DFT results

Within transition-state theory on RPBE with PBEsol's prefactor, one adsorbed F atom on an V(110) substrate (remark: the same calculation in r2SCAN+rVV10 missed its lab check on barriers; the program warned about an electronic state; the slab's magnetism may be an artefact; only a scale, as the barrier is under 3 kT) is found to have a rate per path of hopping in the easiest direction (400 °C) of 4.2e+11 s⁻¹.

a single Co adatom on Ir(111) with both in-plane lattice constants reduced by 3% was studied in transition-state theory on r2SCAN+rVV10 (remark: not checked against measurements; only a scale, as the barrier is under 3 kT), where its rate per path of hopping in the easiest direction (400 °C) equals 1.2e+11 s⁻¹.

Within transition-state theory on HSE06//r2SCAN+rVV10 with r2SCAN+rVV10's prefactor, a single F adatom on monolayer 1T-HfSe2 (remark: the same calculation in r2SCAN+rVV10 missed its lab check on barriers; the program warned about an electronic state; may depend on the cell and k-mesh) is found to have a rate per path of hopping in the easiest direction (25 °C) of 0.0071 s⁻¹, a rate per path of hopping in the easiest direction (100 °C) of 6.7 s⁻¹, a rate per path of hopping in the easiest direction (250 °C) of 16000 s⁻¹ and a rate per path of hopping in the easiest direction (400 °C) of 1.3e+06 s⁻¹.

Within transition-state theory on PBEsol with r2SCAN+rVV10's prefactor, a single W adatom on the Al(111) surface whose outermost layer is one-quarter Ti (remark: not checked against measurements; a lower route may have been missed; the added element's arrangement is assumed) is found to have a rate per path of hopping in the easiest direction (25 °C) of 1.2e-05 s⁻¹, a rate per path of hopping in the easiest direction (100 °C) of 0.039 s⁻¹, a rate per path of hopping in the easiest direction (250 °C) of 420 s⁻¹ and a rate per path of hopping in the easiest direction (400 °C) of 71000 s⁻¹.

one adsorbed O atom on an Mg(0001) substrate was studied in transition-state theory on PBEsol with r2SCAN+rVV10's prefactor (remark: the same calculation in r2SCAN+rVV10 missed its lab check on barriers), where its rate per path of hopping in the easiest direction (25 °C) equals 0.66 s⁻¹, its rate per path of hopping in the easiest direction (100 °C) equals 320 s⁻¹, its rate per path of hopping in the easiest direction (250 °C) equals 360000 s⁻¹ and its rate per path of hopping in the easiest direction (400 °C) equals 1.8e+07 s⁻¹.

a single Cu adatom on one layer of pseudomorphic Cu on Pt(111) was studied in transition-state theory on PBEsol with r2SCAN+rVV10's prefactor (remark: not checked against measurements; the added element's arrangement is assumed; only a scale, as the barrier is under 3 kT), where its rate per path of hopping in the easiest direction (25 °C) equals 2.3e+11 s⁻¹, its rate per path of hopping in the easiest direction (100 °C) equals 3.7e+11 s⁻¹, its rate per path of hopping in the easiest direction (250 °C) equals 6.4e+11 s⁻¹ and its rate per path of hopping in the easiest direction (400 °C) equals 8.7e+11 s⁻¹.

a single Rh adatom on Au(100) was studied in transition-state theory on r2SCAN+rVV10 (remark: this method missed its lab check on barriers; the adatom is metastable, as it's lower once it enters or rearranges the surface; functionals disagree on its spin), where its rate per path of hopping in the easiest direction (25 °C) equals 6.6e-07 s⁻¹, its rate per path of hopping in the easiest direction (100 °C) equals 0.0038 s⁻¹, its rate per path of hopping in the easiest direction (250 °C) equals 75 s⁻¹ and its rate per path of hopping in the easiest direction (400 °C) equals 18000 s⁻¹.

Within transition-state theory on PBEsol, an isolated Au adatom on Rh(111) under 3% biaxial tensile strain (remark: not checked against measurements) is found to have a rate per path of hopping in the easiest direction (25 °C) of 3.9e+09 s⁻¹, a rate per path of hopping in the easiest direction (100 °C) of 1.2e+10 s⁻¹ and a rate per path of hopping in the easiest direction (250 °C) of 4.5e+10 s⁻¹.